crystal, symmetry, system, method, remark, result
cubic tungsten (W), "Im-3m, No. 229", "(111) surface, 5.5-Å-thick slab", DFT-PBEsol, -, density of states N(E) averaged over approximately EF ± 0.2 eV 0.851 states/eV per atom
trigonal Ti3CN2, "P-3m1, No. 164", -, DFT-PBE, -, density of states N(E) averaged over approximately EF ± 0.2 eV 0.381 states/eV per atom
trigonal MnPdTe2, "P-3m1, No. 164", -, DFT-PBEsol, -, density of states N(E) averaged over approximately EF ± 0.2 eV 0.517 states/eV per atom; near-EF spin polarization 15.94 %; highest spin magnetic moment among all atomic sites 3.592 μ_B
tetragonal BaCo2As2, "I4/mmm, No. 139", -, r²SCAN+rVV10, -, density of states N(E) averaged over approximately EF ± 0.2 eV 0.752 states/eV per atom; near-EF spin polarization 33.01 %; highest spin magnetic moment among all atomic sites 0.399 μ_B
hexagonal Ni3Sn, "P63/mmc, No. 194", "(0001) surface, 4.2-Å-thick slab", DFT-PBEsol, -, density of states N(E) averaged over approximately EF ± 0.2 eV 1.419 states/eV per atom
TiS2, P-3m1, "sheet, 2 layers", rVV10, doubtful, density of states N(E) averaged over approximately EF ± 0.2 eV 0.136 states/eV per atom
CuSn4, Ccce, "(110) surface, 11.1 Å film", rev-vdW-DF2, doubtful, density of states N(E) averaged over approximately EF ± 0.2 eV 0.462 states/eV per atom
γ-Nb4N3, I4/mmm, "(100) surface, 4.4 Å film", DFT-PBEsol, -, density of states N(E) averaged over approximately EF ± 0.2 eV 0.596 states/eV per atom
niobium carbide (NbC), -, "thin film exposing the (0001) face, ~9 Å thick, outermost Nb replaced by Ta", DFT-PBE, -, density of states N(E) averaged over approximately EF ± 0.2 eV 0.382 states/eV per atom
Pt2Ni, -, "thin film exposing the (0001) face, film thickness ~13 Å, {111}-oriented with respect to the parent cubic axes", DFT-PBE, -, density of states N(E) averaged over approximately EF ± 0.2 eV 1.457 states/eV per atom; near-EF spin polarization -57.03 %; highest spin magnetic moment among all atomic sites 0.918 μ_B
HfZr2TaS8, P2, "sheet, 1 layer", r²SCAN+D3(BJ), -, density of states N(E) averaged over approximately EF ± 0.2 eV 0.341 states/eV per atom
YMnAl, -, "(100) film, about 10 Å thick (on the ordered crystal's own axes)", DFT-PBE, -, density of states N(E) averaged over approximately EF ± 0.2 eV 0.974 states/eV per atom; near-EF spin polarization -12.61 %; highest spin magnetic moment among all atomic sites 2.748 μ_B
face-centered tetragonal indium, -, "(001) surface, 4.6-Å-thick slab", DFT-PBE, doubtful, density of states N(E) averaged over approximately EF ± 0.2 eV 0.819 states/eV per atom
TaNbC2, P4/mmm, "(110) surface, 8.9 Å film", DFT-PBEsol, doubtful, density of states N(E) averaged over approximately EF ± 0.2 eV 0.422 states/eV per atom
fluorite-type CoSi2, Fm-3m, "(111) surface, 6.2 Å film", DFT-PBEsol, -, density of states N(E) averaged over approximately EF ± 0.2 eV 0.585 states/eV per atom
rhombohedral VNiF, "R3m, No. 160", "(11-20) surface, 5.2-Å-thick slab", DFT-PBE, -, density of states N(E) averaged over approximately EF ± 0.2 eV 0.776 states/eV per atom
tetragonal ScAu2, "I4/mmm, No. 139", "(100) surface, 8.8-Å-thick slab", DFT-PBEsol, -, density of states N(E) averaged over approximately EF ± 0.2 eV 0.541 states/eV per atom
MoN, I4/mmm, -, DFT-PBE, -, density of states N(E) averaged over approximately EF ± 0.2 eV 0.502 states/eV per atom
trigonal SnSTe, "P3m1, No. 156", "isolated sheet, 1L nanosheet", WC, -, density of states N(E) averaged over approximately EF ± 0.2 eV 0.388 states/eV per atom
monoclinic ordered Ga0.2Al0.8, "C2/m, No. 12", "(001) surface, 6.1-Å-thick slab", DFT-PBEsol, -, density of states N(E) averaged over approximately EF ± 0.2 eV 0.435 states/eV per atom
CsCl-type nickel monoaluminide, -, "(110) surface, 10.1-Å-thick slab", RPBE, -, density of states N(E) averaged over approximately EF ± 0.2 eV 0.509 states/eV per atom
cubic AuAlGa, "F-43m, No. 216", -, WC, -, density of states N(E) averaged over approximately EF ± 0.2 eV 0.280 states/eV per atom; Fermi-surface average of vF 12.03 10⁵ m/s
orthorhombic WMo2, "Fmmm, No. 69", "(001) surface, 6.6-Å-thick slab", DFT-PBE, -, density of states N(E) averaged over approximately EF ± 0.2 eV 0.939 states/eV per atom
Ti2CSi, Pmn21, "(100) surface, 4.5 Å film", r²SCAN+rVV10, -, density of states N(E) averaged over approximately EF ± 0.2 eV 0.666 states/eV per atom